Computed values

With r2SCAN+rVV10, we obtain for a (11-20)-oriented surface of Bi2GeTe4 in R3m a surface energy of 0.54 J/m2.
Calculations on a (110)-oriented surface of Mn2Y2O7 in Fd-3m with r2SCAN meta-GGA (remark: may be polar) yield a surface energy of 1.57 J/m2.
With r2SCAN meta-GGA, we obtain for a (101)-oriented surface of NbTaO4 in I41 (remark: may be polar) a surface energy of 1.25 J/m2.
With r2SCAN+rVV10, we obtain for a (10-14)-oriented surface of PbGe4Te4Se in R3m a surface energy of 0.46 J/m2.